Computed values

Task: estimate the ωB97M-V//ωB97X-D3(BJ) result for the gas-phase dissociation Zr(NMe2)2(OH)2⁺ → Zr(NMe2)(OH)2 + NMe2⁺ (rearranged) (remark: not checked against measurements).
Answer: reaction energy for dissociation at 0 K 2.37 eV

Task: estimate the B3LYP-D4/C-PCM result for the second transition state in the aqueous cleavage of the Si-C bond of SiF3-CH2CH2SiH3 (a cluster model of SiC or SiCO) by acid hydrolysis with H3O⁺ (3 further explicit waters, etchant at 1 mol/L, associative path; at this point: Si-O forms, Si-C breaks and 2 H transfers).
Answer: Si–C distance to the leaving group 2.043 Å, absolute value of the imaginary frequency 1223 cm⁻¹, internuclear distance of the nascent Si–O bond 3.032 Å and angle θ between the incipient bond and the bond to the leaving group (LG) 59 degrees

Q: What does CCSD(T)//ωB97X-D3(BJ) give for gaseous Cu(NEt2) (name: (diethylamido)copper) (remark: not checked against measurements)?
A: The vertical ionization energy is 6.89 eV, the adiabatic ionisation potential (AIP) is 6.66 eV, the EA (vertical) is 0.73 eV, the electron affinity E(optimized neutral) − E(optimized anion) is 0.80 eV and the first VDE of the corresponding monoanion is 0.92 eV.

Task: estimate the LC-ωPBE-D3(BJ)/SMD//B3LYP-D4 result for aqueous Zn-S scission with HBr as the etching species (Zn(OH)(H2O)2-SH cluster for ZnS) (3 further explicit waters, etchant at 1 mol/L, its parts already together, an alternative to the lowest path found, a path on which the metal first binds the new group) (remark: this method missed its lab check; the metal has fewer neighbors than in many solids, so may react far more easily than its film; the metal may hold too few waters; ωB97M-V's barriers on metals are below measured ones).
Answer: activation free energy at 25 °C (largest rise from the reactants or any earlier minimum) 69.3 kJ/mol

Task: estimate the harmonic transition-state theory on r2SCAN+rVV10//rev-vdW-DF2 result for the dissociation step CN(a) → C(a) + N(a) on Mo(321) with a pre-existing adlayer of 9.0 C atoms per nm² (1.11 nm² cell) (remark: the same calculation in rev-vdW-DF2 missed its lab check on clean surfaces' barriers; the surface itself rearranges; the search may have missed a lower arrangement of the layer; may include a further rebuilding of the surface).
Answer: lg(k_fwd/s⁻¹) at 200 °C -3.4, lg(k_fwd/s⁻¹) at 300 °C -0.5, lg(k_fwd/s⁻¹) at 400 °C 1.5 and base-10 logarithm of the per-site reverse rate constant in s⁻¹ at 300 °C and unit coverages -7.6

Task: estimate the r2SCAN+rVV10 result for the reaction Ru(EtCp)2 → C14H17Ru* + H* (dissociative adsorption) on adsorbate-free Ir(111) (1.02 nm² cell).
Answer: ZPE shift of the initial-state adsorption energy (before reaction) -0.01 eV

Q: What does dielectric-dependent range-separated hybrid r2SCAN give for P on O's site in free-standing monolayer BiOCl (remark: such values missed their lab check)?
A: The (+/-) thermodynamic transition level above the valence band edge is 2.92 eV, the (+/-) thermodynamic transition level below the conduction band edge is 2.01 eV and the position of the +1/-1 defect transition level relative to E_vac is -5.88 eV.

Q: What does r2SCAN give for a Co–C defect pair (Co_i–C_Si) in diamond cubic Si (Fd-3m, cubic) (net spin 2 μB at charge +1 and 1 μB at charge 0) (remark: the pair isn't bound at some charges; one charge would lose its carrier to a band; from an extrapolated curve; such barriers missed their lab check, and real ones can be far lower)?
A: The E_b,n (classical, CC diagram, q = +1 before capture) is 0.26 eV, the non-radiative electron-capture barrier by Marcus theory, starting from charge state +1 is 0.39 eV, the classical activation energy for hole capture at charge 0, from the CC diagram is 0.06 eV and the ΔE_b for h⁺ capture (Marcus), initial charge state 0 is 0.06 eV.

Task: estimate the DD-PBE0 on HSE06 geometries result for a Mg–B defect pair (Mg_Si–B_Si) in 4H-SiC (4H polytype, charge -2, spin 1/2, on the quasi-cubic site of Si and the quasi-cubic site of Si, about C1 symmetry).
Answer: total net spin on boron atoms 0.00 electrons, total net spin on carbon atoms 0.89 electrons, total net spin on magnesium atoms 0.06 electrons and total net spin on silicon atoms 0.05 electrons

Q: What does DD-PBE0 give for a-InGaZnO (In:Ga:Zn = 1:2:1) with one O atom replaced by Cl (at an O site originally bonded to Ga at 1.84 Å, Ga at 1.93 Å, In at 2.10 Å, Zn at 2.30 Å) (remark: a learned potential made the glass; not checked against measurements; one site in one model; includes a lasting rearrangement of the glass)?
A: The Fermi level, counted upwards from the conduction band minimum, at which the ion takes two electrons and parts into a neutral O vacancy and a distant ion (charge +1) is 0.00 eV.

Q: What does HISS give for an As dangling bond (backed by two Ga and one In) with added OH near the interface of Al2O3 on In0.5Ga0.5As(110) (0.6 Å into the In0.5Ga0.5As from interface 1, the upper (110) face of In0.5Ga0.5As against Al2O3) (remark: one site in one model; the defect moves or rebonds away from this site; the site was built around H, so may be tight; a lower structure may be missing; the passivant doesn't stay bonded at the defect; its depth differs with its charge; not checked against measurements)?
A: The binding energy with respect to a gas-phase OH radical, positive when bound, with charge q = -1 before and after is 3.31 eV, the ΔE_b (positive if bound) relative to a free OH radical for E_F = E_VBM(In0.5Ga0.5As) is 3.20 eV, the E_b relative to an isolated OH radical (positive if bound), E_F at midgap of In0.5Ga0.5As is 3.50 eV and the binding energy relative to the gas-phase OH radical (positive when bound), Fermi energy at the CBM of In0.5Ga0.5As is 3.92 eV.

Task: estimate the r2SCAN with semicore states result for a Ga atom (bonded to 4 O at 1.80 to 1.92 Å) (the higher in coupling of 2 such) in amorphous oxide with a metal composition of In:Ga:Zn = 2:3:1 (defect-free, quenched sample 3) (remark: such values missed their lab check; a learned potential made the glass).
Answer: C_Q(⁷¹Ga) 24.4 MHz